First-principles data

ZnPtRhZr (I-4m2, #119) by r2SCAN → calculated band gap E_g 0.00 eV
PtFeTa2 (P4/mmm, #123) by r2SCAN → calculated band gap E_g 0.00 eV
LaCa2SbO6 (P21/c, #14) by HSE06 → calculated band gap E_g 5.35 eV
ZrSr2Te4 (Pbam, #55) by r2SCAN+rVV10 → calculated band gap E_g 0.50 eV